First-principles data

[MACE-MPA-0 (machine-learned potential)] NbWC (P4/nmm) (remark: without LO-TO splitting): highest optical phonon frequency at Γ = 646 cm-1
[DFT-PBE] Sn3Si2C3 (Amm2) (remark: without LO-TO splitting): highest optical phonon frequency at Γ = 1129 cm-1